Computed values

trigonal AgIrSbO₆ (P3̄1c, no. 163)
functional: r2SCAN
largest sphere-integrated spin magnetisation: 0.83 μB

orthorhombic CaMnAs₂ (Fmm2, no. 42)
functional: r2SCAN
largest sphere-integrated spin magnetisation: 3.83 μB
average spin splitting in the highest 1 eV of occupied states: 0.008 eV
mean spin-splitting energy over the first 1 eV of the unoccupied bands: 0.006 eV
energy by which the best altermagnetic configuration is favored over the best non-altermagnetic one: 1.2 meV per magnetic atom

tetragonal Fe₁₀ZnAl₅ (I422, no. 97)
functional: r2SCAN
largest sphere-integrated spin magnetisation: 2.74 μB
energy by which the best altermagnetic configuration is favored over the best non-altermagnetic one: -231 meV per magnetic atom

La4CuAl3O12 (Im-3m)
functional: r2SCAN
largest sphere-integrated spin magnetisation: 1.08 μB